DFT results

K2Hg2AsSb [P3m1]; DFT (PBEsol); bulk modulus B: 25 GPa
Cs2Bi2O5 [P1]; r2SCAN meta-GGA; bulk modulus B: 27 GPa